| formula | symmetry | case | method | remark | defect formation enthalpy ΔHf [eV] |
|---|---|---|---|---|---|
| Mg2Pb3S4Se | C2/m | neutral vacancy on the Pb sublattice (VPb) (next to 3 S and 3 Se), 30-atom cell, from the pure elements | hybrid DFT (HSE06) | doubtful: it includes the strain energy of another functional's geometry | 2.3 |
| Sr8In2P | P-1 | neutral Sr vacancy (7-fold site), 33-atom cell, from the pure elements | SOGGA | doubtful: it includes the strain energy of another functional's geometry | 1.6 |